DFT results

According to HSE06 (relaxed in HSE06), an interstitial O2 molecule in amorphous InGaZnO4 of low density (5.53 g/cm³) (at a site beside a void where it rests at charge 0 as a triplet O2 molecule, with O bonded to no metal, and O bonded to Zn at 2.28 Å, Fermi level at the conduction band minimum, against O2 gas) (remark: a learned potential made the glass; not checked against measurements, and a related check on crystals missed; without dispersion; one site in one model) has a formation energy in charge state 0 of 0.57 eV, a formation energy in charge state -1 of -0.24 eV and a formation energy in charge state -2 of -0.41 eV.

According to HSE06-D3(BJ)//r2SCAN+rVV10, the etch step (*O)2SiF2 + HBr(g) → (*O)SiBrF2 + *OH (HBr breaking the Si-O back bond; once the site has reacted with 1 HF) on hydroxylated α-cristobalite SiO2(101) (4.9 OH/nm², single silanols) (supercell cross-section 1.63 nm²) has a calculated electronic gap of the starting thin slab model, counting surface states of 7.72 eV, an energy of the highest occupied state of the initial slab, referenced to vacuum of -9.14 eV, an E_LUMO (slab, before reaction, vs. vacuum) of -1.41 eV, a calculated E_gap (thin slab, incl. surface states, TS) of 5.92 eV and a calculated thin-slab band gap including surface states with the products adsorbed of 7.16 eV.